## Sc4InN5 (R-3m), neutral N vacancy (site 3 of 3), 30-atom cell, from the pure elements
PBE results
remark: doubtful: it includes the strain energy of another functional's geometry
formation enthalpy: 4.03 eV

## tetragonal scheelite BiVO4 (I41/a), neutral O vacancy, 24-atom cell, from the pure elements
MS2 results
remark: doubtful: it includes the strain energy of another functional's geometry
formation enthalpy: 3.83 eV

## Hg2ZnSeTe2 (#44), neutral Te self-interstitial, 30-site supercell, all Δμ = 0 relative to the elemental phases
PET-OMAD-S (machine-learned potential) results
formation enthalpy: 1.07 eV

## In3NAs2 (#156), neutral As self-interstitial, 24-site supercell, all Δμ = 0 relative to the elemental phases
PET-OMAD-S (machine-learned potential) results
formation enthalpy: 0.89 eV

## Cd3Hg3Se2Te4 (#1), neutral Se vacancy (site 1 of 2), 24-site supercell, all Δμ = 0 relative to the elemental phases
LDA results
formation enthalpy: 2.03 eV

## GeSi5 (P2/m), neutral Si vacancy (site 3 of 5), 24-atom cell, Si-rich
PBE results
remark: doubtful: the cell, or its vacuum, may be too small for this result
formation enthalpy: 2.93 eV

## V3Al (#223), neutral vanadium vacancy, supercell size: 32 atoms, chemical potential limit: V-rich
SevenNet-l3i5 (machine-learned potential) results
formation enthalpy: 1.98 eV

## HfZr3Au6In6 (#42), neutral In vacancy (next to 6 Au, 1 Hf, 2 In and 3 Zr), 32-site supercell, all Δμ = 0 relative to the elemental phases
PBE results
formation enthalpy: 1.47 eV